Calculated properties

Q: What does HSE06 ΔSCF on r²SCAN+rVV10 geometries give for a surface Cu atom (bonded to O; 1.0 Å below the adsorbate-free surface's top heavy atom; one of 3 alike) beside reacted SiH2(NHtBu)2 (split into C8H21N2Si (on Cu and O) and OH (with O from the slab, with no bond to the surface)) on clean Cu₂O(111) surface (coverage 0.81 per nm²) (remark: its lab check passed, but had no case like this; another termination may be more stable; the surface is metastable, as it has a lower form; includes a rearrangement of the slab; other products may be lower; less sure for a transition metal in a compound)?
A: The Cu 2p3/2 BE shift from the substrate signal is 0.22 eV.